Computed values

With WC, we obtain for CdMgHg$_2$S$_3$Se [Pm] (remark: doubtful: it includes the strain energy of another functional's geometry) a mixing enthalpy with respect to Amm2 CdHg$_3$S$_3$Se and Amm2 CdMg$_3$S$_3$Se of 7.688 meV/atom.